Simulation summary

LAK run on Cu2Al3 (P-3m1), r2SCAN structure finished: vF (Fermi-surface average) = 11.0 ×10⁵ m/s
DFT-PBEsol run on La3Os (Pnma), geometry optimized at the r²SCAN level, axis convention c < a < b finished: vF (Fermi-surface average) = 1.95 ×10⁵ m/s
DFT-HSE06 run on hexagonal close-packed osmium, geometry optimized at the r²SCAN level finished: vF (Fermi-surface average) = 9.61 ×10⁵ m/s
r²SCAN+SOC run on HfV2H4 (I41/a), r2SCAN structure finished: vF (Fermi-surface average) = 2.77 ×10⁵ m/s
DFT-HSE06 run on ZrPdSb (Pnma), r2SCAN structure, axes b < a < c finished: vF (Fermi-surface average) = 4.38 ×10⁵ m/s
DFT-r2SCAN run on Sr3Ir4Sn4 (I-43m), geometry optimized at the r²SCAN level finished: vF (Fermi-surface average) = 2.75 ×10⁵ m/s
DFT-r2SCAN run on bcc tantalum, geometry optimized at the r²SCAN level finished: vF (Fermi-surface average) = 6.93 ×10⁵ m/s
DFT-PBEsol run on filled beta-Mn-type Mo3Pd2N, geometry optimized at the r²SCAN level finished: vF (Fermi-surface average) = 2.23 ×10⁵ m/s